DFT results

Q: What does DFT-PBE give for the (112̄0) surface plane of palladium platinum telluride (PdPtTe₂) (space group R3m) (t_film = 4.0 Å)?
A: The mean distance to the nearest neighbour is 2.564 Å, the distance between the film's outermost nuclei is 3.754 Å and the shortest distance between two atoms is 2.539 Å.

Task: estimate the DFT-PBE result for a thin film exposing the (100) face of palladium indium antimonide (Pd₂InSb) (approximately 8 Å thick, indexed in the ordered unit cell, with Sn on the outermost In sites).
Answer: mean distance to the nearest neighbour 2.717 Å, height between the outermost atoms 5.447 Å and distance from a replaced site to the nearest atom of the rest of the film 2.753 Å

Task: estimate the DFT-r2SCAN result for the chalcostibite copper antimony disulfide (100) surface (t_film = 15.0 Å).
Answer: mean distance to the nearest neighbour 2.335 Å, distance between the film's outermost nuclei 13.95 Å and shortest distance between two atoms 2.179 Å

Q: What does DFT-PBEsol give for the GeSiO₄ (110) surface (space group I4₁md) (t_film = 8.6 Å)?
A: The mean distance to the nearest neighbour is 1.767 Å, the distance between the film's outermost nuclei is 8.362 Å and the shortest distance between two atoms is 1.703 Å.

Q: What does DFT-PBEsol give for the baddeleyite titanium dioxide (001) surface (t_film = 4.9 Å)?
A: The mean distance to the nearest neighbour is 1.811 Å, the distance between the film's outermost nuclei is 4.182 Å and the shortest distance between two atoms is 1.783 Å.

Q: What does DFT-PBEsol give for the Cd₂ZnSTe₂ (112̄0) surface (space group P3m1) (t_film = 6.5 Å)?
A: The mean distance to the nearest neighbour is 2.536 Å, the distance between the film's outermost nuclei is 5.053 Å and the shortest distance between two atoms is 2.451 Å.

Q: What does DFT-PBEsol give for the (112̄0) surface plane of titanium (Ti) (space group P6/mmm) (t_film = 4.5 Å)?
A: The mean distance to the nearest neighbour is 2.625 Å, the distance between the film's outermost nuclei is 2.331 Å and the shortest distance between two atoms is 2.599 Å.

Task: estimate the DFT-PBE result for a thin film exposing the (001) face of iron (Fe) (thickness ~10 Å, Mn replacing the outermost Fe atoms).
Answer: mean distance to the nearest neighbour 2.460 Å, height between the outermost atoms 8.655 Å and distance from a replaced site to the nearest atom of the rest of the film 2.509 Å

Task: estimate the DFT-PBEsol result for the chalcopyrite magnesium silicon nitride (110) surface (space group I4̄2d) (t_film = 9.8 Å).
Answer: mean distance to the nearest neighbour 1.799 Å, distance between the film's outermost nuclei 8.534 Å and shortest distance between two atoms 1.642 Å

Task: estimate the DFT-PBEsol result for the TiWGe₂Si₂ (100) surface (space group C2) (t_film = 6.2 Å).
Answer: mean distance to the nearest neighbour 2.538 Å, distance between the film's outermost nuclei 4.610 Å and shortest distance between two atoms 2.438 Å

Task: estimate the DFT-PBEsol result for the (0001) surface plane of praseodymium (Pr) (space group P6₃/mmc) (t_film = 8.3 Å) (remark: doubtful).
Answer: mean distance to the nearest neighbour 3.114 Å, distance between the film's outermost nuclei 5.387 Å and shortest distance between two atoms 3.114 Å

Q: What does DFT-PBEsol give for the (100) surface plane of titanium vanadium oxide (TiVO₄) (space group Pmn2₁) (t_film = 3.7 Å)?
A: The mean distance to the nearest neighbour is 1.770 Å, the distance between the film's outermost nuclei is 2.365 Å and the shortest distance between two atoms is 1.748 Å.

Q: What does DFT-PBEsol give for the (100) surface plane of Ag₂CuSn intermetallic (space group Pmn2₁) (t_film = 4.6 Å)?
A: The mean distance to the nearest neighbour is 2.739 Å, the distance between the film's outermost nuclei is 2.476 Å and the shortest distance between two atoms is 2.715 Å.

Task: estimate the DFT (LDA) result for the CoNiGeSi (010) surface (space group Pmc2₁) (t_film = 17.2 Å).
Answer: mean distance to the nearest neighbour 2.248 Å, distance between the film's outermost nuclei 16.05 Å and shortest distance between two atoms 2.176 Å

Q: What does DFT (LDA) give for the wurtzite gallium antimonide (112̄0) surface (space group P6₃mc) (t_film = 6.4 Å)?
A: The mean distance to the nearest neighbour is 2.606 Å, the distance between the film's outermost nuclei is 4.732 Å and the shortest distance between two atoms is 2.590 Å.

Task: estimate the DFT-PBEsol result for the (112̄0) surface plane of LaHg₂ intermetallic (space group P6/mmm) (t_film = 7.5 Å).
Answer: mean distance to the nearest neighbour 3.058 Å and distance between the film's outermost nuclei 5.288 Å

Task: estimate the DFT-PBE result for the (001) surface plane of AuCuFe₂Bi₂ intermetallic (space group P4̄m2) (t_film = 15.2 Å).
Answer: mean distance to the nearest neighbour 2.713 Å, distance between the film's outermost nuclei 12.81 Å and shortest distance between two atoms 2.634 Å

Q: What does DFT-r2SCAN give for the (001) surface plane of scandium tantalum niobium oxide (Sc₂TaNbO₈) (space group Immm) (t_film = 6.8 Å)?
A: The mean distance to the nearest neighbour is 1.965 Å, the distance between the film's outermost nuclei is 6.195 Å and the shortest distance between two atoms is 1.887 Å.

Q: What does PBE+D3(BJ) give for an ultrathin sheet of P-gold(I) bromide (5 ML) (remark: doubtful)?
A: The mean distance to the nearest neighbour is 2.487 Å.

Task: estimate the DFT-PBEsol result for the (010) surface plane of indium gallium aluminum phosphide (InGaAlP₃) (space group Imm2) (t_film = 4.0 Å).
Answer: mean distance to the nearest neighbour 2.327 Å, distance between the film's outermost nuclei 3.295 Å and shortest distance between two atoms 2.283 Å

Task: estimate the DFT-PBE result for the (112̄0) surface plane of NiAgAl₂ intermetallic (space group R3m) (t_film = 5.7 Å).
Answer: mean distance to the nearest neighbour 2.511 Å, distance between the film's outermost nuclei 4.338 Å and shortest distance between two atoms 2.319 Å

Q: What does DFT-PBE give for the zincblende mercury selenide (110) surface (space group F4̄3m) (t_film = 6.7 Å)?
A: The mean distance to the nearest neighbour is 2.657 Å, the distance between the film's outermost nuclei is 4.754 Å and the shortest distance between two atoms is 2.638 Å.

Task: estimate the DFT-PBEsol result for the (100) surface plane of silver copper chloride (AgCu₂Cl₃) (space group I4̄m2) (t_film = 3.8 Å).
Answer: mean distance to the nearest neighbour 2.250 Å, distance between the film's outermost nuclei 4.270 Å and shortest distance between two atoms 2.188 Å

Q: What does DFT-PBEsol give for the beta-diniobium nitride (101̄0) surface (t_film = 9.1 Å)?
A: The mean distance to the nearest neighbour is 2.093 Å, the distance between the film's outermost nuclei is 7.583 Å and the shortest distance between two atoms is 2.003 Å.

Q: What does DFT-PBE give for the (110) surface of GdO (space group F-43m) (7.6 Å film) (remark: not the ground state)?
A: The mean distance to the nearest neighbour is 2.216 Å, the distance between the film's outermost nuclei is 5.420 Å and the shortest distance between two atoms is 2.170 Å.

Q: What does DFT-PBE give for the Si₂CGe (112̄0) surface (space group P3m1) (t_film = 3.5 Å)?
A: The mean distance to the nearest neighbour is 1.939 Å, the distance between the film's outermost nuclei is 2.891 Å and the shortest distance between two atoms is 1.783 Å.

Task: estimate the DFT-PBEsol result for the Ga₂AlP₂As (112̄0) surface (space group P3m1) (t_film = 7.8 Å).
Answer: mean distance to the nearest neighbour 2.350 Å, distance between the film's outermost nuclei 6.575 Å and shortest distance between two atoms 2.318 Å

Task: estimate the DFT-PBE result for the Hg₅Se₂Te₃ (100) surface (space group Imm2) (t_film = 6.9 Å).
Answer: mean distance to the nearest neighbour 2.725 Å, distance between the film's outermost nuclei 5.067 Å and shortest distance between two atoms 2.642 Å

Task: estimate the DFT-PBE result for the (001) surface of monoclinic Cr3Se4 (space group C2/m) (17.2 Å film).
Answer: mean distance to the nearest neighbour 2.493 Å, distance between the film's outermost nuclei 16.32 Å and shortest distance between two atoms 2.361 Å

Q: What does DFT-PBE give for the (100) surface of TiWO5 (space group Pmn21) (9.5 Å film)?
A: The mean distance to the nearest neighbour is 1.786 Å, the distance between the film's outermost nuclei is 8.526 Å and the shortest distance between two atoms is 1.683 Å.

Q: What does DFT-PBE give for the epsilon-dititanium nitride (001) surface (t_film = 7.6 Å)?
A: The mean distance to the nearest neighbour is 2.007 Å, the distance between the film's outermost nuclei is 6.036 Å and the shortest distance between two atoms is 1.916 Å.

Q: What does DFT-PBEsol give for the InB₂P₃ (100) surface (space group Imm2) (t_film = 3.4 Å)?
A: The mean distance to the nearest neighbour is 1.986 Å, the distance between the film's outermost nuclei is 1.935 Å and the shortest distance between two atoms is 1.890 Å.